Mo(C6H6)2(g) + 4 Si2Cl6(g) → MoSi2(s) + 2 C6H6(g) + 6 SiCl4(g) by rev-vdW-DF2 (remark: this method missed its lab check, putting depositions too far uphill) => ΔE_elec of reaction -3.26 eV, free energy of reaction, ΔG_r, at 200 °C and a partial pressure of 1 bar for each gas -5.05 eV, free energy of reaction, ΔG_r, at 300 °C and a partial pressure of 1 bar for each gas -5.39 eV, free energy of reaction, ΔG_r, at 400 °C and a partial pressure of 1 bar for each gas -5.72 eV
amorphous phase of In-Ga-Zn-O with 1:3:6 cation stoichiometry, Zn atom (bonded to 4 O; 2.45 Å from the defect) at interstitial H (charge +1; as a hydroxyl; nearest metals Zn at 2.4 Å, Zn at 2.5 Å, Zn at 2.5 Å, Zn at 2.6 Å and Ga at 2.8 Å) by LAK on r2SCAN geometries (remark: such values missed their lab check; a learned potential made the glass) => C_Q(⁶⁷Zn) 20.7 MHz
Si(100)-(2×1), with one OH and one H on each dimer, and every OH on the same side of the row, then modified (OH replaced by F: 3.4 per nm²), recoil ejection of F from the surface, kick along the outward normal to the F atom, which has 1 F-Si bond to the surface and is outermost, 1.18 nm² cell at 0 K by DFT (r2SCAN) (remark: on a coarse k-mesh that may miss the band edges) => calculated energy gap of the slab prior to the recoil event 1.56 eV
V_O near the a-Al2O3/a-InGaZnO4 interface, distance to interface 1 = 2.4 Å, in a-InGaZnO4, nearest neighbors 2 × Ga, 1 × Zn by TASK (remark: one site in one model; a metastable level in HSE06; the glass itself may hold the carrier; a nearby site is lower; a lower state of another sort isn't counted; not converged with the cell's size; a lower structure may be missing; the same calculation in HSE06 missed its lab check) => thermodynamic transition level ε(+2/+1) relative to the valence band maximum of amorphous InGaZnO4 2.25 eV
gaseous SeO, name: selenium monoxide by ωB97M-V without VV10//ωB97X-D3(BJ) (remark: not checked against measurements) => isotropic static electronic polarizability 4.38 Å^3
wurtzite AlN doped with 8.33% Lu on the cation sites, (0001) film, ε_xx = ε_yy = +1%, single SQS cell (Al44Lu4N48), single ferroelectric domain by r2SCAN+rVV10 (remark: not checked against measurements) => piezoelectric coefficient e33 1.92 C m⁻², piezoelectric coefficient e31 -0.60 C m⁻², piezoelectric coefficient e15 -0.24 C m⁻², e31,eff of a substrate-clamped thin film -1.33 C m⁻²
slab of GaN with SiO2-covered polar faces, Si atom (bonded to 3 O at 1.63 to 1.65 Å; 1.4 Å from the defect's centre; 3.6 Å into the amorphous SiO2 from the interface at the Ga face (0001) of GaN) at an O vacancy (charge 0; 3.6 Å into the amorphous SiO2 from the interface at the Ga face (0001) of GaN) in a stack by r2SCAN ΔSCF on HSE06 geometries (remark: atoms' shifts narrowly missed their lab check; one small model of the interface; the frozen core made Si's shifts 12% too large in test molecules) => Si 2p binding energy shift with respect to the same atom without the defect -0.91 eV
zirconium carbide (No. 225), vacancy-mediated Ru diffusion, substituting for C, as a complex with a vacant C site by DFT (r2SCAN) (remark: not checked against measurements; activation energies built on it missed their lab check) => activation energy for migration in three dimensions 2.39 eV, highest transition-state energy among the impurity hops, referenced to the ground-state impurity–vacancy complex 0.23 eV
S→Ni substitution (S in place of Ni) at the Σ3 (112)[1-10] symmetric tilt GB in CsCl-structure NiAl, Γ = 1/0.80 atoms/nm² by DFT (PBEsol) (remark: not checked against measurements) => impurity segregation energy at the most favourable site with respect to a substitutional lattice site in bulk NiAl (negative = exothermic) -0.70 eV
NH2/NH-terminated a-Si3N4 (4.3 NH2 nm⁻², 4.3 NH nm⁻²), surface Si atom (bonded to 3 N, and to O of the adsorbate; 2.4 Å below the adsorbate-free surface's top heavy atom) beside reacted CO2 (turned into CH2NO2 (with NH2 from the slab, on Si)), adsorbed at a surface density of 0.86 × 10¹⁴ per cm² by r2SCAN on r2SCAN+rVV10 geometries (remark: one small patch, and a learned potential made the glass; the surface is metastable, as it has a lower form; other products may be lower) => ground-state Bader charge of Si 3.12 e, Si Bader charge (core-hole state, incl. hole charge) 3.20 e
Si-terminated HfSi(210) (lattice constants b < c < a) with adsorbed HCN by detailed balance with unit sticking on rev-vdW-DF2 (remark: this method missed its lab check on binding energies) => log10 of the desorption rate constant in s⁻¹ at 200 °C -1.5, log10 of the desorption rate constant in s⁻¹ at 300 °C 1.7, log10 of the desorption rate constant in s⁻¹ at 400 °C 4.0
a single Au adatom on Ag(111), unreacted with the surface by r2SCAN+rVV10 (remark: this method missed its lab check) => −E_ads, relative to the free atom (positive for stable adsorption) 3.10 eV
CuAl2 (I4/mcm), free-standing 3 nm thick (101) film, 48 atomic layers, both faces Al-terminated and cut 0.34 Å above the next Cu layer, 300 K, current along [010] by DFT (r2SCAN) (remark: not checked against measurements) => width-normalized ballistic conductance at ΔE_F = -0.2 eV 22.5 G₀/nm, width-normalized ballistic conductance at ΔE_F = -0.1 eV 22.8 G₀/nm, width-normalized ballistic conductance at ΔE_F = +0.1 eV 21.9 G₀/nm, width-normalized ballistic conductance at ΔE_F = +0.2 eV 22.7 G₀/nm
Li2AuIn (No. 216) by DFT (r2SCAN) (remark: not checked against measurements) => In p-state weight in the summed PDOS at E_F 65 %
reduced-density amorphous InGaZnO4 (ρ = 4.75 g cm⁻³), O atom (bonded to 2 In and 2 Zn; to 1 In and 2 Zn without the defect; 3.41 Å from the defect) at an O vacancy (charge +2; the missing O was bonded to 3 In; nearest metals In at 2.3 Å, In at 2.5 Å, In at 2.7 Å, Ga at 3.2 Å and Ga at 3.6 Å) by DFT (r2SCAN) (remark: such values missed their lab check; a learned potential made the glass) => nuclear quadrupole coupling constant C_Q of ¹⁷O -3.22 MHz, quadrupolar asymmetry parameter η_Q 0.12
freestanding 1T-PtS2 monolayer with one Pt vacancy by rev-vdW-DF2 => ground-state charge for electron chemical potential at midgap 0.00 e